Calculated properties

Calculations on the reaction HexSH → C6H13S* + H* (HexSH = hexanethiol) on clean Ru(0001) (surface cell area 1.01 nm²) with rev-vdW-DF2//r2SCAN+rVV10 (remark: not checked against measurements) yield an energy of the adsorbed products relative to the separated reactants of -3.30 eV.

Calculations on the gas-phase dissociative ionization e⁻ + dmp → (CH3)2NCH2CH2 + CH2⁺ + 2 e⁻ (parent molecule: 3-dimethylaminopropyl radical) with B2GP-PLYP-D3(BJ)//ωB97X-D3(BJ) (remark: not checked against measurements) yield a 0 K thermochemical threshold energy of 14.39 eV.

With ωB97M-V with measured sublimation enthalpies, we obtain for the reaction Ir(MeCp)(chd)(g) → Ir(s) + chd(g) + cyclo[C(CH2)CHCHCHCH](g) + 1/2 H2(g) (chd: 1,3-cyclohexadiene) (remark: this method missed its lab check) a change in enthalpy on reaction, ΔH, at 298 K of 1.12 eV.

Calculations on a Ga atom (with a share of the trapped electrons; neighbours O at 1.85, 1.87 and 1.92 Å; nearest metal In at 2.78 Å; 1.47 Å from the defect) at an O vacancy (charge 0; the missing O was bonded to 1 In, 1 Ga and 1 Zn; nearest metals Ga at 1.5 Å, In at 1.9 Å, Zn at 2.2 Å, Ga at 3.3 Å and Ga at 3.4 Å) in low-density a-InGaZnO4 (ρ = 4.75 g/cm³) with HSE06 on r2SCAN geometries (remark: such values missed their lab check; a learned potential made the glass) yield a gallium-71 quadrupolar coupling C_Q of -12.8 MHz and a quadrupole asymmetry parameter η of 0.81.

With HSE06-D3(BJ)//r2SCAN+rVV10, we obtain for the reaction Si-H* + aniline → Si-NHPh* + H2 on 2×1-reconstructed Si(100) with both atoms of each dimer terminated by one H apiece (surface cell area 1.18 nm²) (remark: not checked against measurements) an energy of the adsorbed products relative to the separated reactants of -0.46 eV, an E(separated products) − E(separated reactants) of -0.38 eV and a desorption energy of the gaseous by-product of 0.09 eV.

Calculations on F on O's site next to Mg on Si's site in alpha-quartz SiO2 (P3221) (charge -1, atom: O with 1 Si at 1.56 Å and 1 Mg at 1.86 Å, 1.9 Å from the defect) with r2SCAN ΔSCF (remark: such values missed their lab check) yield a binding-energy shift of the O 1s photoemission peak from its position in the defect-free material of -3.29 eV, an initial-state term of ΔEB(O 1s) (defective minus perfect crystal) of -3.06 eV and a final-state contribution to the O 1s core-level shift relative to the perfect crystal of -0.23 eV.

With r2SCAN+rVV10, we obtain for the reaction aniline → NHPh* + H* (by N-H scission) on monoclinic HfO2(001) after amination to coverages of 3.8 nm⁻² bridging NH2 and 3.8 nm⁻² bridging OH (surface cell area 1.06 nm²) (remark: the slab has a lower form) an interatomic distance across the newly formed H–N bond in the relaxed product of 1.02 Å and an interatomic distance across the newly formed N–Hf bond in the relaxed product of 2.19 Å.

Calculations on an H atom (of a hydroxyl; nearest O at 1.044 and 1.43 Å; its O has Ga at 1.84 Å (which has 4 O), Ga at 1.94 Å (3 O)) at interstitial H (charge -1; as a hydroxyl; nearest metals Ga at 2.5 Å, Ga at 2.6 Å, Ga at 2.6 Å, Ga at 2.7 Å and Ga at 3.0 Å) in a-Ga2O3 with LAK on r2SCAN geometries (remark: such values missed their lab check, which had only other elements; a learned potential made the glass; metals trap two of the electrons, and in HSE06 such forms are almost never as stable as charge +1) yield a ²H NMR quadrupolar coupling parameter C_Q of 0.112 MHz and a quadrupole asymmetry parameter η of 0.11.

Calculations on the gas-phase reaction Ge(NEtMe)2 → GeH(NEtMe) + MeN=CHMe with PBE0-D3(BJ) yield a modulus of the imaginary harmonic frequency of the transition structure of 652 1/cm, a TS C-H bond distance (cleaving bond) of 1.771 Å, a TS Ge-N bond distance (cleaving bond) of 2.068 Å and a length of the incipient Ge-H bond at the first-order saddle point of 1.698 Å.

With r2SCAN+rVV10, we obtain for the reaction Ta-O + HF → Ta-F + H-O of one molecule with one Ta-O bond in Ta2O5 (amorphous) (breaking one 2.01 Å bond, chosen for its low saddle-point energy, between an attacked Ta with 5 O ligands and a leaving O linking 3 Ta at 100° and 141° to the bond) (remark: a learned potential made the glass) a theoretical band gap Eg at Γ of the pristine host (no molecule present) of 3.70 eV and a theoretical Γ–Γ gap of the periodic cell at the reactant-complex geometry of 3.74 eV.

Calculations on (Al, Nb) co-doped monoclinic ZrO2 (P21/c) with 12.5% Al and 12.5% Nb on the cation sites (unstressed, disorder represented by a single Zr24Al4Nb4O64 quasirandom cell) with r2SCAN meta-GGA yield a ⟨ε^S⟩, static relative permittivity of 21.2, a smallest principal value of εr^S (static) of 17.4, an intermediate principal static dielectric constant at constant strain of 21.8 and a largest principal static εr at constant strain of 24.3.

With HISS, we obtain for an yttrium-for-lanthanum substitution (Y(La)) in A-type La2O3 (spin-polarized, total moment 1 μB at charge state +1 and 0 μB at charge state 0) (remark: such values missed their lab check) a relaxation energy in charge state +1, from the equilibrium geometry of charge state 0 of 1.12 eV, a Huang–Rhys S of the final charge state +1 after a vertical transition at the geometry of charge state 0 of 42, an effective phonon energy at charge +1, +1/0 configuration coordinate of 22 meV, a relaxation energy in charge state 0, from the equilibrium geometry of charge state +1 of 1.17 eV, a Huang–Rhys S of the final charge state 0 after a vertical transition at the geometry of charge state +1 of 44 and an effective phonon energy at charge 0, +1/0 configuration coordinate of 22 meV.

Calculations on the gas-phase dissociative electron attachment e⁻ + GeMeI → GeI + CH3⁻ with r2SCAN-D4//ωB97X-D3(BJ) (remark: not checked against measurements) yield a 0 K thermochemical threshold energy of 2.55 eV.

With DD-PBE0, we obtain for N on O's site in amorphous In-Ga oxide (In:Ga = 1:5) (at an O site originally bonded to Ga at 1.85 Å, Ga at 1.90 Å, Ga at 1.91 Å, Fermi level at the conduction band minimum, against ½N2 and ½O2) (remark: a learned potential made the glass; not checked against measurements, and a related check on crystals missed; a single hole may be bound too weakly; one site in one model) an E_f (q = 0) of 4.43 eV.

Calculations on the reaction CHNH* → CNH* + H* on Si-terminated tetragonal MoSi2(112) with r2SCAN+rVV10//rev-vdW-DF2 (remark: not checked against measurements) yield a reaction energy with each species adsorbed separately of -0.14 eV.

Calculations on interstitial H near the interface of SiO2 on Si(001) under 1.5% biaxial compression (depth 8.3 Å in Si (interface 1), bonded to 2 Si in charge state +1 and to 1 Si in charge state -1) with HSE06 hybrid DFT (remark: one site in one model) yield a total spin moment in charge state 0 of 1 μB, a d(H–Si), shortest bond of the H atom, q = 0 of 1.617 Å, a net atomic charge on the H atom from IAO population analysis, charge state 0 of -0.11 e and a largest atomic Hirshfeld spin population, on Si, charge state 0 of 0.19 μB.

With RPBE-D3//r2SCAN+rVV10, we obtain for CH4 adsorbed on bare bixbyite In2O3(111) (coverage 0.56 per nm², intact) an E_ads (negative for stable adsorption) of -0.25 eV.

With PBEsol (partly with r2SCAN force constants) + T-matrix and Boltzmann transport, we obtain for Be on In's site in zinc-blende InP (F-43m) (charge -1, no free-carrier scattering) (remark: the same calculation in r2SCAN missed its lab check on dopants that give free carriers; the defect's scattering is probably a little low) a critical defect concentration for a 10% drop in κL at 300 K of 7e+18 cm⁻³ and a critical defect concentration for a 50% drop in κL at 300 K of 9.9e+19 cm⁻³.

With PBE0-D3(BJ)//ωB97X-D3(BJ), we obtain for the gas-phase dissociative electron attachment e⁻ + B(vinyl)2 → B(vinyl)⁻ + C2H3 (remark: not checked against measurements) a 0 K thermochemical threshold energy of 3.61 eV.

Calculations on the V_N–H complex in AlN2Ti (I4_1/amd) (H coordinated by 3 Ti and 3 Al) with r2SCAN+rVV10 on rescaled r2SCAN geometries (remark: not checked against measurements) yield a vacancy trapping energy of interstitial hydrogen neglecting zero-point energy (positive when trapping is favorable) of 2.54 eV and a vacancy trap binding energy for the hydrogen interstitial (attraction positive, r2SCAN ZPVE included) of 2.66 eV.

Calculations on H interstitial in amorphous In-Ga-Zn-O (In:Ga:Zn = 3:2:1) (site-averaged) with HSE06 (relaxed in HSE06) (remark: a learned potential made the glass; not checked against measurements) yield a smallest single-jump barrier for the proton to move to another O, charge +1 of 0.66 eV.

Calculations on an N atom (bonded to N, and to 2 Mo of the surface) of intact adsorbed N2O on Mo(110), with half a layer of O in threefold hollows (2×1) (coverage 0.89 per nm²) with r2SCAN on r2SCAN+rVV10 geometries (remark: at best metastable, as a reacted form is lower) yield a ground-state Bader charge of N of -0.61 e, an atoms-in-molecules (AIM) charge on N with the core vacancy present and its charge counted of -0.75 e and a change in adsorbate Bader electron population from the ground state to the core-hole state (overestimates electron transfer) of 0.91.

Calculations on an O atom (of a hydroxyl; neighbours In at 2.20 Å (which has 5 O), In at 2.32 Å (4 O), In at 2.33 Å (6 O); H at 1.021 Å; 1.02 Å from the defect) at interstitial H (charge -1; as a hydroxyl; nearest metals In at 2.5 Å, In at 2.7 Å, Ga at 2.8 Å, In at 2.8 Å and In at 2.9 Å) in amorphous mixed oxide of indium, gallium and zinc in the atomic proportions 2:2:1 with r2SCAN meta-GGA (remark: not checked against measurements; a learned potential made the glass; metals trap two of the electrons, and in HSE06 such forms are almost never as stable as charge +1; without the cell's charged background, about 0.2 eV higher per unit of positive charge; with the core hole its sign may differ) yield an initial-state contribution to the O 1s binding energy shift from the average over O atoms in the defect-free film of 0.52 eV and an initial-state chemical shift of the O 1s XPS binding energy from the same atom's defect-free value of 0.08 eV.

With r2SCAN+rVV10//rev-vdW-DF2, we obtain for H2 surface species on a RuAl(100) slab with aluminum termination (remark: the same calculation in rev-vdW-DF2 missed its lab check) an adsorption energy (negative values indicate binding) of -0.04 eV.